Crystal; Case; Functional; Remark; Spin-up minus spin-down s-electron count in the atomic PAW sphere [electrons]; p-electron spin moment of the atom within its PAW sphere [electrons]; l = 2 spin population in the atom's PAW augmentation sphere [electrons]
InGaZnO4 (amorphous); "In atom (neighbours O at 2.10, 2.14, 2.20, 2.28, 2.29 and 2.32 Å; nearest metal Zn at 3.01 Å; 3.93 Å from the defect) at an O vacancy (charge +1; the missing O was bonded to 1 In, 1 Ga and 2 Zn; nearest metals Ga at 1.9 Å, Zn at 2.3 Å, In at 2.4 Å, Zn at 2.4 Å and In at 3.6 Å)"; r²SCAN; "a learned potential made the glass; it may ionize in a larger cell; this form is never the stable one in HSE06"; 0.003; 0.001; 0.000